{"compound": "SnI₂O₆F₂", "space_group": "P2₁", "method": "r²SCAN+rVV10", "electric field gradient V_zz at Sn [×10²¹ V/m²]": -3.30, "Sn-site field-gradient asymmetry parameter": 0.50}
{"compound": "Hf2Pd2Ag2InAl", "space_group": "P-4m2", "method": "DFT (r2SCAN)", "electric field gradient V_zz at Pd [×10²¹ V/m²]": 2.76, "Pd-site field-gradient asymmetry parameter": 0.71, "Pd quadrupolar coupling constant C_Q (absolute value) [MHz]": 44.1, "highest ν_NQR(Pd) [MHz]": 12.2, "electric field gradient V_zz at Ag [×10²¹ V/m²]": -1.43, "Ag-site field-gradient asymmetry parameter": 0.98}
{"compound": "Ca₂RhAl₃", "space_group": "P6₃/mmc", "method": "DFT (r2SCAN)", "electric field gradient V_zz at Ca [×10²¹ V/m²]": 2.00, "Ca-site field-gradient asymmetry parameter": 0.00, "Ca quadrupolar coupling constant C_Q (absolute value) [MHz]": 1.97, "highest ν_NQR(Ca) [MHz]": 0.422, "electric field gradient V_zz at Rh [×10²¹ V/m²]": -3.10, "Rh-site field-gradient asymmetry parameter": 0.00}
{"compound": "Ca3Mn2V3O12", "space_group": "Ia-3d", "method": "r²SCAN+U", "electric field gradient V_zz at Ca [×10²¹ V/m²]": -1.50, "Ca-site field-gradient asymmetry parameter": 0.16, "Ca quadrupolar coupling constant C_Q (absolute value) [MHz]": 1.48, "highest ν_NQR(Ca) [MHz]": 0.317, "electric field gradient V_zz at Mn [×10²¹ V/m²]": 0.06, "Mn-site field-gradient asymmetry parameter": 0.00}